The reaction [C2H3O2]* + Ru(EtCp)2 → EtCp* + [C2H3O2]Ru(EtCp) (Ru(EtCp)2 = bis(ethylcyclopentadienyl)ruthenium) at a full inhibitor layer of acetic acid (bound by AcOH + NH2* → C2H3O2* + NH3; 4.3 per nm²) on amorphous Si3N4 with 4.3 NH2 and 4.3 NH per nm² (1.16 nm² cell) was studied in optB88-vdW//r2SCAN+rVV10 (remark: not checked against measurements; from a constrained structure, not a true saddle; its edge-sharing tetrahedra may be unusually reactive; one patch of a glass that a learned potential made; the slab has a lower form), where its ΔETS (vs. separated reactants) equals 4.88 eV and its transition-state energy relative to the adsorbed state equals 5.93 eV. Within r2SCAN+rVV10, the reaction O-[C3H9Si]* + AlCl3 → O-AlCl2* + [C3H9Si]Cl at a full inhibitor layer of (dimethylamino)trimethylsilane (bound by SiMe3(NMe2) + H* → SiC3H9* + C2H7N; 0.7 per nm²) on methylated amorphous SiO2 (a model of SiOCH), with 2.8 Si-CH3 and 1.4 OH per nm² (1.45 nm² cell) (remark: not checked against measurements; one patch of a glass that a learned potential made; the slab may have a lower form) is found to have a ΔETS (vs. separated reactants) of 0.11 eV, a transition-state energy relative to the adsorbed state of 1.32 eV, a final-state energy with products adsorbed, relative to reactants at infinite separation of -1.05 eV and a ΔE_rxn (separated reactants → separated products) of 0.03 eV. Within r2SCAN+rVV10, the reaction RuCp2 → C10H9Ru* + H* (by C-H scission; RuCp2 = bis(cyclopentadienyl)ruthenium) at a full inhibitor layer of pyridine (bound by pyridine → pyridine*; 2.5 per nm²), less one molecule per cell, on bare (0001) face of ruthenium (slab cell with a surface area of 1.57 nm²) (remark: not checked against measurements; from a constrained structure, not a true saddle) is found to have a ΔETS (vs. separated reactants) of -0.63 eV, a transition-state energy relative to the adsorbed state of 0.11 eV and a transition-state energy difference between the inhibited and uninhibited surfaces (inhibited − uninhibited, each at its best site) of 1.45 eV. The reaction MoCl5 → MoCl4* + Cl* at a full inhibitor layer of trimethylamine (bound by NMe3 → C3H8N* + ½ H2; 3.4 per nm²), less one molecule per cell, on bare (110) face of tungsten (slab cell with a surface area of 1.48 nm²) was studied in rev-vdW-DF2//r2SCAN+rVV10 (remark: not checked against measurements; an unconfirmed saddle), where its ΔETS (vs. separated reactants) equals -4.16 eV, its transition-state energy relative to the adsorbed state equals -0.09 eV and its transition-state energy difference between the inhibited and uninhibited surfaces (inhibited − uninhibited, each at its best site) equals 1.98 eV. Within PBE0-D3(BJ) on r2SCAN+rVV10 geometries, the reaction Al-O + CH3OH → Al-OCH3 + H-O of one molecule with one Al-O bond in amorphous Al2O3 (mean over 2 typical bonds) (remark: barely checked against measurements; a learned potential made the glass; probably about 0.2 eV too low, to judge by coupled cluster on molecules; the search is unsure in glasses with a metal; many such bonds gave no path; the molecule may have easier ways to react; at some sites the attacked bond doesn't fully break; a higher saddle may lie on the way; at some sites it includes a lasting rearrangement of the glass) is found to have a relative TS energy ΔETS (w.r.t. the gas-phase reactant and guest-free glass) of 4.60 eV.